DFT results

We ran PBEsol on AgCu3O4 [Pmmm] and found that its Debye temperature (elastic) is 254.9 K.
When a neutral sulfur antisite on the silver site in lenaite (silver iron sulfide) (40-atom cell, from the pure elements) is calculated with r²SCAN+rVV10 (remark: doubtful: it includes the strain energy of another functional's geometry), the defect formation enthalpy ΔH_f is 1.53 eV.
When GeSi5 [Pmn21] is calculated with HSEsol, the calculated band gap E_g is 1.01 eV.
When a neutral C interstitial in Ta4Cr9 [R-3m] (52-atom cell) is calculated with r²SCAN+rVV10, the electronic DOS in a window of about ±0.4 eV centered on the Fermi energy is 0.793 states/eV per atom.
When BiSrLi(100) surface [P4/nmm] (4.8 Å film) is calculated with PBEsol, the surface energy per unit area is 0.66 J m⁻².
When a substitutional bismuth impurity at the aluminum site in β1-AlCu3 [Fm-3m] (25% Bi) is calculated with r2SCAN, the cell length a is 5.926 Å, the average bond length at the dopant site (8 nearest neighbors) is 2.706 Å and the atomic volume change ΔΩ/Ω_0 is 7.628 %.
We ran r²SCAN+rVV10 on GaInSSe2 [R3m] and found that its hole effective mass m_h* harmonically averaged over directions is 0.542 m_0.
When Mg4In3Cd [P4/mmm] is calculated with r2SCAN, the cell length a is 3.203 Å, the lattice parameter c is 17.33 Å, the crystallographic density D_x is 5.177 g/cm³, the average distance from each atom to its closest neighbor is 3.119 Å and the mean interatomic distance between cadmium and its 12 nearest neighbouring atoms is 3.115 Å.
When a substitutional copper impurity at the palladium site in Pd2LaGe [Pnma] (1 in 16) is calculated with r2SCAN, the electronic DOS in a window of about ±0.4 eV centered on the Fermi energy is 0.397 states/eV per atom.
We ran HSE06 on PdBaS2(110) surface [Cmcm] (5.7 Å film) and found that its average distance from each atom to its closest neighbor is 2.548 Å, its slab thickness between the outermost nuclei is 3.724 Å and its shortest interatomic distance d_min is 2.350 Å.
We ran r2SCAN on the (001) surface of Ba2TaO4 [I4/mmm] (19.9 Å film) and found that its work function is 2.68 eV.
We ran rVV10 on a sheet of Hf2Pt3S7Se3 [Cm] (1 layer) (remark: doubtful) and found that its ionization energy is 5.62 eV.